[rev-vdW-DF2//r²SCAN+rVV10] unpassivated clean GaN(10-10) surface, reaction N2H4(g) → NH2* + NH2* (dissociative adsorption; NH2 goes to the Ga atom and NH2 to the N atom) at two top atoms that surface each other across a trough (bare Ga and bare N), surface cell area 1.32 nm² (remark: r2SCAN+rVV10 missed its lab check on barriers): activation barrier (from the adsorbed state) = 2.33 eV, transition-state energy (relative to the separated reactants) = 0.32 eV, reverse barrier = 1.88 eV
[RPBE//rev-vdW-DF2] reaction WCl6* + Al* → WCl5* + AlCl* on the W(110) surface (remark: a lower minimum lies just before the saddle; the saddle is mainly another motion than the bond's breaking; further bonds break past the saddle): activation barrier from the separately adsorbed reactants = 0.01 eV
[BEEF-vdW on rescaled rev-vdW-DF2 geometries] (10-10) face of ruthenium with one silver atom incorporated substitutionally in its first atomic layer (remark: the same calculation in rev-vdW-DF2 missed its lab check on pure metals): substitution energy (Ag taken from solid Ag, Ru returned to solid Ru) = 0.06 eV, segregation energy (from the like site 4.6 Å deep, negative if this site is favored) = -1.76 eV
[PBEsol (partly with r²SCAN force constants) + T-matrix and Boltzmann transport] α-Al2O3, substitutional Mn on the Al site (Mn_Al), q = -1, S = 5/2, n_def = 1×10²⁰ cm⁻³, without phonon–carrier scattering, orientational average (remark: the same calculation in r2SCAN missed its lab check on dopants that give free carriers; the defect's scattering is probably a little low; leaves out scattering by the defect's spin or reorientation): lattice thermal conductivity at 300 K (with only the defect's force-constant change) = 32.6 W/(m K)
[r²SCAN on r²SCAN+rVV10 geometries] clean m-HfO2(-111), surface O atom (bonded to 2 Hf, and to C of the adsorbate; level with the adsorbate-free surface's top heavy atom) beside intact adsorbed CO2, surface coverage 0.76 nm⁻²: Bader charge of O (ground state) = -1.26 e, Bader charge of O (with the core hole, counting its charge) = -0.74 e
[RPBE//rev-vdW-DF2] SiH2SiH2 on (131)-oriented C54 TiSi2 with a mixed Si/Ti terminating layer (crystal axes chosen so that a < b < c) (remark: the same calculation in rev-vdW-DF2 missed its lab check; some starts fell apart, so it may be short-lived): formation energy (against SiH4(g) and H2(g)) = -0.79 eV
[transition-state theory on HSE06-D3(BJ)//r²SCAN+rVV10] α-cristobalite SiO2(101) with 2.4 OSiMe3 and 2.4 OH per nm², reaction O-H* + HfCl4 → O-HfCl3* + HCl (first ligand exchange), 1.63 nm² cell (remark: r2SCAN+rVV10 missed its lab check on barriers; the products lie above the transition state): log10 of the rate of crossing the barrier in s⁻¹ (from the gas at 1 Torr, per free site, 300 °C) = 3.8, log10 of the rate of crossing the barrier in s⁻¹ (from the gas at 1 Torr, per free site, 400 °C) = 3.3, log10 of the rate constant of crossing the barrier in s⁻¹ (from the adsorbed state, 100 °C) = 4.8, log10 of the rate constant of crossing the barrier in s⁻¹ (from the adsorbed state, 200 °C) = 6.4, log10 of the rate constant of crossing the barrier in s⁻¹ (from the adsorbed state, 300 °C) = 7.5, log10 of the rate constant of crossing the barrier in s⁻¹ (from the adsorbed state, 400 °C) = 8.3
[HSE06 on r²SCAN geometries (VASP)] GaP in F-43m, substitutional Zr on the Ga site at the (111) intrinsic stacking fault, net charge +1 e (remark: not checked against measurements; uncertain by about 0.005 eV from the potential step across the fault): segregation energy (on the site nearest the fault plane, negative if bound, from the side of the polar fault on which the guest's energy is lower) = -0.138 eV